* Ga4N3As in Pmm2: PET-OMAD-S (machine-learned potential) ΔE_f -0.34 eV atom⁻¹